Computed values

crystal, symmetry, system, method, result
ScRu2Si2, I4/mmm, element: Sc, "a learned potential, harmonic, on a structure that the potential relaxed and DFT didn't", "MLIP-predicted lowest ω_opt(Γ) (< 0 if imaginary) 151 cm-1; maximum phonon frequency at Γ from a machine-learned interatomic potential (no NAC) 467 cm-1; lowest cell-doubling zone-boundary phonon frequency (MLIP, imaginary modes shown as negative) 73 cm-1; wavenumber of the largest imaginary mode from a machine-learned force field (written as negative, 0 if absent) 0 cm-1; maximum phonon frequency (machine-learning potential) 467 cm-1; average phonon frequency from a machine-learning interatomic potential 252 cm-1"
BO3Sc, "R-3c, rhombohedral", -, "a learned potential, harmonic, on a structure that the potential relaxed and DFT didn't", "MLIP-predicted lowest ω_opt(Γ) (< 0 if imaginary) 199 cm-1; maximum phonon frequency at Γ from a machine-learned interatomic potential (no NAC) 1252 cm-1; lowest cell-doubling zone-boundary phonon frequency (MLIP, imaginary modes shown as negative) 130 cm-1; wavenumber of the largest imaginary mode from a machine-learned force field (written as negative, 0 if absent) 0 cm-1; maximum phonon frequency (machine-learning potential) 1431 cm-1; average phonon frequency from a machine-learning interatomic potential 550 cm-1"
IrZn2, "Cmcm, orthorhombic", element: Zn, "a learned potential, harmonic, on a structure that the potential relaxed and DFT didn't", "MLIP-predicted lowest ω_opt(Γ) (< 0 if imaginary) 74 cm-1; maximum phonon frequency at Γ from a machine-learned interatomic potential (no NAC) 247 cm-1; lowest cell-doubling zone-boundary phonon frequency (MLIP, imaginary modes shown as negative) 48 cm-1; wavenumber of the largest imaginary mode from a machine-learned force field (written as negative, 0 if absent) 0 cm-1; maximum phonon frequency (machine-learning potential) 247 cm-1; average phonon frequency from a machine-learning interatomic potential 154 cm-1"
AlLiO8Si3, "C2, monoclinic", element: Li, "a learned potential, harmonic, on a structure that the potential relaxed and DFT didn't", "MLIP-predicted lowest ω_opt(Γ) (< 0 if imaginary) 84 cm-1; maximum phonon frequency at Γ from a machine-learned interatomic potential (no NAC) 1124 cm-1; lowest cell-doubling zone-boundary phonon frequency (MLIP, imaginary modes shown as negative) 39 cm-1; wavenumber of the largest imaginary mode from a machine-learned force field (written as negative, 0 if absent) 0 cm-1; maximum phonon frequency (machine-learning potential) 1196 cm-1; average phonon frequency from a machine-learning interatomic potential 530 cm-1"
BaInSn3, "I4mm, tetragonal", -, "a learned potential, harmonic, on a structure that the potential relaxed and DFT didn't", "MLIP-predicted lowest ω_opt(Γ) (< 0 if imaginary) 45 cm-1; maximum phonon frequency at Γ from a machine-learned interatomic potential (no NAC) 166 cm-1; lowest cell-doubling zone-boundary phonon frequency (MLIP, imaginary modes shown as negative) 22 cm-1; wavenumber of the largest imaginary mode from a machine-learned force field (written as negative, 0 if absent) 0 cm-1; maximum phonon frequency (machine-learning potential) 171 cm-1; average phonon frequency from a machine-learning interatomic potential 87 cm-1"
BaHf2O6Sr, "Cmcm, orthorhombic", -, "a learned potential, harmonic, on a structure that the potential relaxed and DFT didn't", "MLIP-predicted lowest ω_opt(Γ) (< 0 if imaginary) 41 cm-1; maximum phonon frequency at Γ from a machine-learned interatomic potential (no NAC) 832 cm-1; lowest cell-doubling zone-boundary phonon frequency (MLIP, imaginary modes shown as negative) 57 cm-1; wavenumber of the largest imaginary mode from a machine-learned force field (written as negative, 0 if absent) 0 cm-1; maximum phonon frequency (machine-learning potential) 832 cm-1; average phonon frequency from a machine-learning interatomic potential 294 cm-1"
Li4BSb, Cmmm, -, "a learned potential, harmonic, on a structure that the potential relaxed and DFT didn't", "MLIP-predicted lowest ω_opt(Γ) (< 0 if imaginary) 16 cm-1; maximum phonon frequency at Γ from a machine-learned interatomic potential (no NAC) 1437 cm-1; lowest cell-doubling zone-boundary phonon frequency (MLIP, imaginary modes shown as negative) -79 cm-1; wavenumber of the largest imaginary mode from a machine-learned force field (written as negative, 0 if absent) -79 cm-1; maximum phonon frequency (machine-learning potential) 1541 cm-1"
In4S5, "Pm, monoclinic", element: In, "PET-OMAD, harmonic, on a structure that the potential relaxed and DFT didn't", "MLIP-predicted lowest ω_opt(Γ) (< 0 if imaginary) 43 cm-1; maximum phonon frequency at Γ from a machine-learned interatomic potential (no NAC) 353 cm-1; lowest cell-doubling zone-boundary phonon frequency (MLIP, imaginary modes shown as negative) -10 cm-1; wavenumber of the largest imaginary mode from a machine-learned force field (written as negative, 0 if absent) -10 cm-1; maximum phonon frequency (machine-learning potential) 363 cm-1"